Calculated properties

With PBEsol, we obtain for Co substituting for Pb in α-PbO2 [Pbcn] (1 in 8) (remark: doubtful: the moment doesn't fit the electron count, so bands are partly filled on this k-mesh) a calculated gap between filled and empty levels of 0.000 eV.
Calculations on a substitutional Se impurity at the N site ($\mathrm{Se_{N}}$) (site 4 of 6) in SrMoN$_3$ [No. 1] (1-in-18 replacement) with LDA yield a calculated gap between filled and empty levels of 0.000 eV.